compound; theory; remark; standard deviation over sites of the Fermi level, counted upwards from the conduction band minimum, at which the ion takes two electrons and parts into a neutral O vacancy and a distant ion (charge +1) [eV]
Cl occupying the oxygen site in amorphous 1:2:1 In-Ga-Zn oxide; DD-PBE0; "a learned potential made the glass; not checked against measurements; the sites that gave a value needn't be typical"; 0.40